[HSE06+D3] At2 Hg1 (space group P42/nmc, No. 137): lowest ω_opt(Γ) (< 0 if imaginary) = 13.67 cm^-1